Computed values

Ag/GaN(10-10) (single adatom, bare surface), without surface reaction by PBEsol (remark: the same calculation in r2SCAN+rVV10 missed its lab check) => −E_ads, relative to the free atom (positive for stable adsorption) 1.55 eV
silicon (100) surface, 2×1 dimer reconstruction, with one hydrogen atom on each dimer atom, reaction BuSH → SBu* + H* (by S-H scission, opening one of the surface's Si-Si bonds; BuSH = butanethiol), lateral cell area: 1.18 nm² by rev-vdW-DF2//r²SCAN+rVV10 (remark: r2SCAN+rVV10 missed its lab check on barriers) => activation energy from the adsorbed state 1.31 eV, ΔE_TS (vs. separated reactants) 0.92 eV